r2SCAN, quasi-harmonic to first order predicts that S1 Si1 Zr1 [P4/nmm, tetragonal] has a thermal expansion coefficient along the c axis at 300 K calculated with r2SCAN of 10.1 ×10⁻⁶ K⁻¹.
DFT (r2SCAN) predicts that As1 Sb1 Se3 [P2_1/c, monoclinic] has an atomic volume of 29.8 Å^3/atom.
DFT (r2SCAN) gives Al4 Ce1 [I4/mmm, tetragonal] a density of 4.00 g/cm^3, an energy above the convex hull of competing phases of 29 meV/atom, a cohesive energy (E_coh) of 4.01 eV atom⁻¹ and a density of states at the Fermi energy of 0.74 per eV per atom. Experiment gives it a density of 4.253 g/cm³ (tetragonal, X-ray density).
r2SCAN0 predicts that Ag8 Bi7 F32 V1 [I4/mmm, tetragonal] has an E_f of -2.23 eV atom⁻¹.
r2SCAN+rVV10 gives the (110) surface plane of NaCl-type CsI a surface energy per unit area of 0.19 J/m2.
HSE06, as a correction to r2SCAN+rVV10 gives the (11-20) surface plane of F6 Li2 Si1 [P321, trigonal] an IP (HSE06) of 10.40 eV and an electron affinity (EA) from the HSE06 hybrid functional of -0.74 eV.
r2SCAN+rVV10 predicts that Ni1 Te2 Zr1 [Cmce, orthorhombic] has a modulus of rigidity of 18 GPa and a Young's modulus of 46 GPa.
TASK gives chalcopyrite CuBSe2 [I-42d] a computed min. direct gap minus Eg (TASK mGGA) of 0.00 eV.
hybrid DFT (HSE06) predicts that As2 Ba1 O8 Sn1 [C2/m, monoclinic] has a HSE06 Fermi surface complexity factor for electrons of 1, a me* (HSE06, lightest direction) of 0.37 m0, a largest principal electron effective mass (HSE06) of 0.56 m0, a minimum vertical separation between the two lowest conduction bands near the CBM (HSE06) of 2.45 eV, an assured electron Fermi-surface complexity factor Nv*K* at the HSE06 level of 1 and an assured electron density-of-states effective mass (HSE06) of 0.47 m0.
DFT (r2SCAN) predicts that Sc3Ni2In4 [P-6] has a density of 6.84 g/cm^3, an energy above the convex hull of competing phases of -28 meV/atom, a cohesive energy (E_coh) of 3.98 eV atom⁻¹ and a density of states at the Fermi energy of 0.26 per eV per atom.
DFT (r2SCAN) predicts that Nb3 S6 Ti1 [P6_322, hexagonal] has an E_f of -1.47 eV atom⁻¹.
DD-r2SCANH with spin-orbit coupling predicts that Sb3 Se6 Y1 [P2_1/m, monoclinic] has a DD-r2SCANH minimum direct gap minus fundamental gap of 0.00 eV.
DFT (r2SCAN) gives the (22-1) surface plane of O32 Pb1 Ti7 Zn16 [C2/m, monoclinic] a surface energy per unit area of 1.01 J/m2.
DFT (r2SCAN) gives SrAl2O4 [Pnma] an E_f of -3.16 eV atom⁻¹. As measured, SrAl2O4 (P21) has a formation enthalpy of -554.98 kcal/mol (298 K).
G0W0@r2SCAN, with spin-orbit coupling where it matters, at 300 K gives I1 Lu1 O1 [P4/nmm, tetragonal] (start: r²SCAN, carriers: holes) a p-type DOS effective mass md* at the G₀W₀ level of 0.92 m0.
r2SCAN+rVV10 predicts that Sb5 Sc6 Te1 [C2/m, monoclinic] (remark: 100% if the elements aren't told apart) has a Wulff area ratio A_{hkl}/A_total for the dominant form of 67 %.
DFT (r2SCAN) gives As16 Be7 Ge8 Os1 [P1, triclinic] an atomic volume of 20.2 Å^3/atom.
DFT (r2SCAN) predicts that the (103) surface of AgGe15Te8Se8 [P1] has a surface energy per unit area of 0.24 J/m2.
r2SCAN+rVV10 predicts that Pr12Si5Se28 [P1] has a bulk modulus B0 of 59 GPa.
r2SCAN+rVV10 gives Ga1 Li1 Zn3 [Cmcm, orthorhombic] a modulus of rigidity of 47 GPa and a Young's modulus of 115 GPa.
r2SCAN+rVV10 predicts that Cd2Ta2O7 [Fd-3m] has a γ_(001) for the most stable termination of 1.467 J/m2.
r2SCAN+rVV10 predicts that Nb1 Pb15 Te24 [P1, triclinic] has an atomic volume of 33.8 Å^3/atom.
hybrid DFT (HSE06) predicts that In1 La15 O72 Si24 [P1, triclinic] has a bandgap calculated with spin–orbit coupling (SOC) of 5.86 eV.
the study of a defect (r2SCAN, against HSE06's band edges) predicts that aluminum replacing titanium in O8 Sr2 Ti3 [C2/m, monoclinic] has a dopant formation energy ΔEf at EF = E_VBM + Eg/2 of 0.66 eV.